First-principles data

formula	space group	system	functional	remark	result
Y2NiZn7	P-4m2	neutral Ni-on-Zn antisite (site 5 of 5), supercell size: 30 atoms	AM05	-	electronic DOS in a window of about ±0.4 eV centered on the Fermi energy 0.588 states/eV per atom
TaW6	I4/mmm	(101) slab, 9.4 Å slab	PBEsol	-	electronic DOS in a window of about ±0.2 eV centered on the Fermi energy 0.892 states/eV per atom
ordered In0.4Ga0.2Al0.4N	I-4m2	neutral Al-site vacancy, supercell size: 50 atoms	r2SCAN	-	net spin magnetization integrated over the cell 3 μ_B; largest atomic spin magnetic moment 0.610 μ_B
Pd3AuSb8	R-3	(0001) slab, 3.8 Å slab	optB88-vdW	doubtful: it includes the strain energy of another functional's geometry	E_surf 0.52 J/m^2